Q: What does rev-vdW-DF2 give for I* on Cl-precovered, Co/Si-terminated CoSi(100) (8.5 Cl/nm²) (1.17 nm² surface supercell) (remark: the surface itself rearranges; the layer rearranges into a higher form than its reference, and a lower one may exist)?
A: The shortest bond from adsorbate I to surface Co is 2.59 Å and the shortest bond from adsorbate I to surface Si is 3.04 Å.